| formula | case | functional | remark | result |
|---|---|---|---|---|
| fluorinated bixbyite Y2O3(111), with 9.3 F per nm² | surface Y atom (bonded to 4 O and 2 F; 0.9 Å below the surface's top heavy atom) | HSE06 ΔSCF on r²SCAN+rVV10 geometries | its lab check passed, but had no case like this; one of several forms of this termination; its calibration, in a metal, may not carry over; less sure for a transition metal in a compound | Y 3d5/2 BE (vs. E_vac, one-point calibration to experiment) 162.05 eV |
| the gas-phase dissociative ionization e⁻ + GaCl(NH2) → GaCl + NH2⁺ + 2 e⁻ | - | PBE0-D3(BJ)//ωB97X-D3(BJ) | not checked against measurements | 0 K thermochemical threshold energy 12.46 eV |